Simulation summary

Within r2SCAN meta-GGA, T-O₄TaY is found to have a nearest-neighbour Ta–O distance of 1.88 Å and a nearest-neighbour Y–O distance of 2.34 Å.
Within HSE06 hybrid DFT, FK₃O₄Ru [I4/mcm] is found to have a magnitude of the largest Ru magnetic moment within atomic spheres of 0.83 μ_B and a magnitude of the largest O magnetic moment within atomic spheres of 0.18 μ_B.
BiPd₆Sr₂ [C2/m] was studied in r2SCAN meta-GGA, where its bare intraband plasma frequency ħω_p equals 3.68 eV, its minimum Drude plasma frequency over polarization directions equals 3.14 eV, its −ε_1/ε_2 at 633 nm equals 0.35, its solar absorptance at zero transmittance equals 42 %, its luminous transmittance T_lum for a 10 nm thin film equals 36 % and its width of the hyperbolic frequency range equals 0.00 eV.
Within r2SCAN meta-GGA, Y4ScS4 [I4/m] is found to have a nearest-neighbour Sc–S distance of 2.62 Å and a nearest-neighbour Y–S distance of 2.69 Å.